When Sn2In6Ag2Au5Cu (Fmm2, #42) is calculated with DFT-PBEsol, the energy of mixing from Au3AgIn3Sn and Cu3AgIn3Sn in the Pmm2 structure is 7.531 meV/atom.